{"compound": "O-site N dopant in low-density a-InGaZnO4 (5.24 g/cc)", "system": "on a host O site, original nearest neighbours Zn (2.02 Å), Zn (2.04 Å), In (2.22 Å) and In (2.23 Å)", "method": "DD-PBE0", "remark": "a learned potential made the glass; not checked against measurements, and a related check on crystals missed; one site in one model; includes a lasting rearrangement of the glass", "(1+/1−) defect level below the bottom of the conduction band [eV]": 1.65, "(1+/1−) defect level above the top of the valence band [eV]": 2.26}
{"compound": "otherwise bare amorphous HfO2 slab carrying 10.0 adsorbed HCl per nm²", "system": "1.20 nm² slab cell", "method": "HSE06//r²SCAN+rVV10", "remark": "a rebuilt layer, which a real surface needn't reach; one patch of a glass that a learned potential made", "vacuum level shift relative to the unmodified surface, referenced to the electrostatic potential deep in the slab [eV]": 0.93}
{"compound": "regular arsenic-arsenic bond near the interface of Al2O3 with the arsenic-terminated (001) face of In0.5Ga0.5As", "system": "1.2 Å into the In0.5Ga0.5As from interface 1, the upper As-terminated (001) face of In0.5Ga0.5As against Al2O3, at a site bonded to 1 As + 1 Ga + 1 In", "method": "DFT-HSE06", "remark": "one site in one model", "net magnetic moment (spin only) in charge state +2 [μ_B]": 0.00, "minimum arsenic–arsenic separation across the vacancy in the +2 charge state [Å]": 4.30}
{"compound": "Ir", "space_group": "Fm-3m", "system": "in tension along [221], other stresses relaxed", "method": "DFT-PBEsol", "remark": "past the first instability in r2SCAN", "true stress in tension at 7.5% strain [GPa]": 33.4, "true stress in tension at 8.8% strain [GPa]": 35.4, "true stress in tension at 10% strain [GPa]": 36.6, "true stress in tension at 10.6% strain [GPa]": 36.7, "true stress in tension at 11.2% strain [GPa]": 36.6, "true stress in tension at 11.9% strain [GPa]": 35.8}
{"compound": "W(110), with half a layer of O in threefold hollows (2×1)", "system": "reaction HfCl4 → HfCl3* + Cl* (dissociative adsorption), 1.13 nm² cell", "method": "RPBE//r²SCAN+rVV10", "remark": "r2SCAN+rVV10 missed its lab check on barriers", "activation energy with respect to the adsorbed reactant [eV]": 0.12, "apparent barrier referenced to separated reactants [eV]": 0.20, "reverse barrier [eV]": 0.04, "effective energy barrier (largest climb from any state to any later state on the path) [eV]": 0.20}
{"compound": "reaction Zn(Me-amd)* → Zn* + Me-amd* on Ru(0001)", "system": "Me-amd: N,N'-dimethylacetamidinate", "method": "r²SCAN+rVV10//rev-vdW-DF2", "remark": "this method puts whole depositions too far uphill", "reaction energy for separately adsorbed reactants and products [eV]": -0.37}
{"compound": "symmetric [1-10] tilt boundary Σ19 (116) with Ti solute in its core in body-centred cubic Mo", "system": "with 1.63 solute atoms per square nanometre", "method": "RPBE", "remark": "the same calculation in r2SCAN missed its lab check", "E_seg at the most stable site (reference: most stable site in bulk Mo, negative = bound) [eV]": -0.11}
{"compound": "substrate-free ZrO2 film 12 cation layers thick, cut parallel to the (001) plane of the tetragonal P42/nmc crystal", "system": "clean slab, indexed to a 3.6 × 3.6 × 5.2 Å bulk cell", "method": "r²SCAN+rVV10", "remark": "not checked against measurements", "ECN of cation layer 1 from each surface, averaged over the two sides": 4.6, "ECN of cation layer 2 from each surface, averaged over the two sides": 5.8, "ECN of cation layer 3 from each surface, averaged over the two sides": 6.3, "ECN of cation layer 4 from each surface, averaged over the two sides": 6.5, "ECN of cation layer 5 from each surface, averaged over the two sides": 6.6, "ECN of cation layer 6 from each surface, averaged over the two sides": 6.6}
{"compound": "a 4-layer stack of BN in Ab Ca Ab Bc stacking", "system": "sites lettered from the bottom, anions in capitals", "method": "r²SCAN+rVV10", "perpendicular separation of neighbouring atomic planes across the gap between layers 1 and 2 from the bottom [Å]": 3.276, "perpendicular separation of neighbouring atomic planes across the gap between layers 2 and 3 from the bottom [Å]": 3.264, "perpendicular separation of neighbouring atomic planes across the gap between layers 3 and 4 from the bottom [Å]": 3.278}
{"compound": "gas-phase reaction PMe2(SiMe3) → PMe2 + SiMe3", "method": "r²SCAN-D4//PBE0-D3(BJ)", "BDE at 298 K [kJ/mol]": 275.5}
{"compound": "interstitial H in amorphous In-Ga-Zn oxide (In:Ga:Zn = 2:3:1)", "system": "174-atom sample no. 6", "method": "r²SCAN + transition-state theory", "remark": "a learned potential made the glass; the activation energy is too high, to judge by measurements", "effective activation energy of defect diffusion, charge state +1, 100 to 400 °C [eV]": 1.35, "log10 of the diffusion pre-exponential factor D0 in cm²/s, charge state +1, 100 to 400 °C": -2.2}
{"compound": "gas-phase reaction InH2F → InH2 + F", "method": "ωB97M-V//PBE0-D3(BJ)", "remark": "not checked against measurements", "BDE at 298 K [kJ/mol]": 498.4, "ΔG_rxn at 298 K and 1 bar [kJ/mol]": 460, "ΔG_rxn at 500 K and 1 bar [kJ/mol]": 434, "ΔG_rxn at 700 K and 1 bar [kJ/mol]": 408}
{"compound": "5-layer stack of MoS2 in AbA BcB AbA BaB CbC stacking", "system": "registry given bottom first, anions in caps", "method": "optB86b-vdW", "remark": "not checked against measurements", "perpendicular separation of neighbouring atomic planes across the gap between layers 1 and 2 from the bottom [Å]": 3.037, "perpendicular separation of neighbouring atomic planes across the gap between layers 2 and 3 from the bottom [Å]": 3.037, "perpendicular separation of neighbouring atomic planes across the gap between layers 3 and 4 from the bottom [Å]": 3.059, "perpendicular separation of neighbouring atomic planes across the gap between layers 4 and 5 from the bottom [Å]": 3.037}
{"compound": "wurtzite AlN", "space_group": "P63mc", "system": "interstitial C, charge -2, no free-carrier scattering, 1e20 defects/cm³, averaged over directions", "method": "r²SCAN + T-matrix and Boltzmann transport", "remark": "this method missed its lab check on dopants that give free carriers; the defect's scattering is probably a little low", "kL (T = 300 K, boundary scattering length 20 nm) [W/(m K)]": 26.3, "kL (T = 300 K, boundary scattering length 100 nm) [W/(m K)]": 51.6, "kL (T = 300 K, boundary scattering length 1000 nm) [W/(m K)]": 85.4}
{"compound": "NiF2* on NiSi(010) (Ni/Si termination, cell with b < a < c)", "method": "RPBE//rev-vdW-DF2", "remark": "the same calculation in rev-vdW-DF2 missed its lab check; some starts fell apart, so it may be short-lived", "adsorption energy E_ads (negative = bound) [eV]": -2.33, "ΔEf (vs. Ni(s), HF(g), H2(g)) [eV]": -0.28}
{"compound": "alpha-Ge", "system": "H–F complex (H(i)–F(i)), at the measured lattice, charge 0, atom: F with 1 Ge at 1.90 Å, part of the defect", "method": "HSE06 ΔSCF on r²SCAN geometries", "remark": "such values missed their lab check, which had only other elements; one k-point can split like atoms by about 0.3 eV", "F 1s core-level shift with respect to the fluorine interstitial in the -1 charge state [eV]": 1.72}
{"compound": "bare Cu(111)", "system": "ordered monolayer of the carboxylic acid C13H10O2 (R-COOH → RCOO* + ½ H2, R = biphenyl-4-yl), 5.21 molecules per nm², 2 per cell", "method": "rev-vdW-DF2", "mean number of adsorbate–substrate bonds [per molecule]": 2.5, "average O–Cu bond length (molecule–surface) [Å]": 2.07}
{"compound": "(111) face of silicon with one hydrogen atom chemisorbed on every outermost atom", "system": "reaction Si-H* + AlMe3 → Si-AlMe2* + CH4 (ligand exchange on a hydrogen-ended surface), A_cell = 1.15 nm²", "method": "transition-state theory on RPBE//r²SCAN+rVV10", "remark": "not checked against measurements", "log_10 r for barrier crossing from the gas phase (r in s⁻¹ per unoccupied site, p = 1 Torr, T = 100 °C)": -18.5, "log_10 r for barrier crossing from the gas phase (r in s⁻¹ per unoccupied site, p = 1 Torr, T = 200 °C)": -14.6, "log_10 r for barrier crossing from the gas phase (r in s⁻¹ per unoccupied site, p = 1 Torr, T = 300 °C)": -12.0, "log_10 r for barrier crossing from the gas phase (r in s⁻¹ per unoccupied site, p = 1 Torr, T = 400 °C)": -10.1}
{"compound": "Co(0001) (clean surface)", "system": "reaction Hf(NMe2)4 → C8H23HfN4* + H* (by C-H scission; Hf(NMe2)4 = tetrakis(dimethylamido)hafnium) at a full inhibitor layer of ethanol (bound by EtOH → C2H5O* + ½ H2; 5.4 per nm²), in-plane cell area 1.47 nm²", "method": "r²SCAN+rVV10", "remark": "an unconfirmed saddle; the inhibitors move aside, over an unknown barrier", "C–H distance between the reacting atoms in the transition state [Å]": 1.71, "H–Co distance between the reacting atoms in the transition state [Å]": 1.59, "C–Co distance between the reacting atoms in the transition state [Å]": 2.29}
{"compound": "SiGe (F-43m) with Al on 3.12% of the Ge sites (7.3×10²⁰ cm⁻³)", "system": "ordered alloy, periodic array of neutral dopants, at the undoped r2SCAN lattice, no spin-orbit coupling", "method": "DFT-r2SCAN", "remark": "not checked against measurements", "energy of the L-point electron valley measured from the conduction-band edge, without doping [eV]": 0.421, "L-valley energy shift with respect to the CB edge due to doping [eV]": 0.025}
{"compound": "otherwise H-covered 4H-SiC(11-20)", "system": "reaction Cl* + H* → HCl(g) (recombinative desorption) at two bonded surface atoms (Si-Cl and C-H), 1.07 nm² cell", "method": "r²SCAN+rVV10", "difference in zero-point energy between the separated products and the reactant state (products minus reactant) [eV]": -0.18}
{"compound": "V_O + H near the interface of a-Al2O3 on bixbyite In2O3(001)", "system": "1.2 Å into the a-Al2O3 from interface 1", "method": "DFT-r2SCAN", "remark": "one site in one model; the passivant doesn't stay bonded at the defect; its depth differs with its charge; this method missed its lab check", "O-H bond length, charge state +3 [Å]": 0.974, "ωe of the O-H stretch, charge state +3 [cm-1]": 3570, "O-H stretch wavenumber with anharmonic correction, charge +3 [cm-1]": 3344, "harmonic O–²H stretching frequency, charge state +3 [cm-1]": 2599, "anharmonic fundamental O–²H stretch wavenumber, charge state +3 [cm-1]": 2479}
{"compound": "CoSi", "space_group": "P213, cubic", "system": "Si excess of 0.2 at.%", "method": "PBEsol + transition-state theory with r²SCAN vibrations", "remark": "the same calculation in r2SCAN missed its lab check on diffusion in compounds; a lower path may exist", "Arrhenius activation energy of the Si net-transport diffusion coefficient (not the tracer one) at 300 °C [eV]": 4.29}
{"compound": "amorphous WO3 with 4.1 OH per nm² (a model of tungsten's native oxide)", "system": "MoO2Cl2 adsorbed on a full inhibitor layer of acetic acid (bound by AcOH + OH* → C2H3O2* + H2O; 3.4 per nm²), 1.46 nm² cell", "method": "rev-vdW-DF2//r²SCAN+rVV10", "remark": "not checked against measurements; one patch of a glass that a learned potential made", "adsorption energy of the intact molecule, negative when bound [eV]": -0.72}
{"compound": "gas-phase dissociative electron attachment e⁻ + Zr(NMe2)(OH)2 → Zr(OH)2⁻ + NMe2", "method": "B2GP-PLYP-D3(BJ)//ωB97X-D3(BJ)", "remark": "not checked against measurements", "thermochemical reaction threshold ΔE(0 K) [eV]": 3.55}
{"compound": "bare β-Si3N4(10-10)", "system": "etch step SOCl2(g) → Cl (on 1 Si) + SOCl (on 1 N), with the surface's N-Si parted (SOCl2 breaking its S-Cl bond), 1.32 nm² cell", "method": "r²SCAN+rVV10", "remark": "charges from the smooth valence density", "total QTAIM charge of the gas-derived atoms with the reaction products adsorbed [e]": -0.49}
{"compound": "Al on S's site in free-standing monolayer 2H-WS2", "method": "DFT-HSE06", "remark": "such values missed their lab check", "(1−/2−) defect level above the top of the valence band [eV]": 2.69, "(1−/2−) defect level below the bottom of the conduction band [eV]": -0.33, "(-1/-2) transition level referenced to vacuum [eV]": -3.43}
{"compound": "dissociation of adsorbed CHCHCHCCH into CHCCHCHC* and H* on Si-terminated NbSi2(10-12)", "method": "RPBE//rev-vdW-DF2", "forward activation barrier from the adsorbed reactant [eV]": 1.04}
{"compound": "monoclinic (P21/c) ZrO2 with Al on 6.25% and Y on 6.25% of cation sites and compensating vacancies on 3.12% of O sites", "system": "zero external stress, random alloy modelled by one Zr28Al2Y2O62 SQS", "method": "DFT-HSE06", "remark": "not checked against measurements", "smallest pseudocubic lattice constant [Å]": 5.176, "middle pseudocubic lattice parameter [Å]": 5.180, "longest pseudocubic lattice constant [Å]": 5.321}
{"compound": "the gas-phase dissociation GeF2Br⁺ → GeF2 + Br⁺", "method": "ωB97M-V//ωB97X-D3(BJ)", "remark": "not checked against measurements", "ΔE of dissociation at 0 K [eV]": 3.46}
{"compound": "ferroelectric Pca2_1 Hf0.5Zr0.5O2(111) film sandwiched between Ru(0001) electrodes under short-circuit conditions", "system": "6 cation planes thick, ordered alloy, hcp Ru strained to fit the film, abrupt single-domain model, polarization counted from cubic fluorite, with 1/4 O removed for each outermost cation at its top interface, polarized away from the top interface", "method": "PBEsol with a finer k-mesh on r²SCAN+rVV10 geometries", "remark": "not checked against measurements; includes any change in the interface's reconstruction", "reduction energy of the stoichiometric interface (relative to O2 at 0 K, uncorrected) [eV per O removed]": 3.50}
{"compound": "amorphous oxide with a metal composition of In:Ga:Zn = 1:1:4", "system": "In atom (bonded to 6 O; 3.79 Å from the defect) at an O vacancy holding one H (charge -1; as H on metal; the missing O was bonded to 1 In and 3 Zn; nearest metals Zn at 1.6 Å, Zn at 1.8 Å, In at 2.0 Å, Zn at 2.1 Å and Zn at 3.5 Å)", "method": "DFT-r2SCAN", "remark": "not checked against measurements; a learned potential made the glass; it may ionize in a larger cell; metals trap two of the electrons, and in HSE06 such forms are almost never as stable as charge +1; without the cell's charged background, about 0.2 eV higher per unit of positive charge; with the core hole its sign may differ", "initial-state In 1s core-level shift (CLS) from the mean In binding energy in the defect-free film [eV]": -0.24, "change in the atom's initial-state In 1s binding energy on introducing the defect [eV]": 0.06}